First-principles data

crystal; system; method; remark; log10 of the uptake rate on TiSi2(001) over that on SiO2 (150 °C); log10 of the uptake rate on TiSi2(001) over that on SiO2 (250 °C); log10 of the uptake rate on TiSi2(001) over that on SiO2 (350 °C)
bare TiSi2(001) (C54 phase) vs OH-terminated amorphous SiO2 (4.1 groups/nm²); initial uptake of bis(cyclopentadienyl)dimethylhafnium with no inhibitor, precursor at 10 Pa; transition-state theory on r²SCAN+rVV10 (no better than guessing on published processes); "this method missed its lab check on sticking probabilities; first steps on ideal surfaces, not a film's selectivity; one patch of a glass that a learned potential made; the slab has a lower form; this approach missed its lab check on selectivity"; 0.0; 0.0; 0.3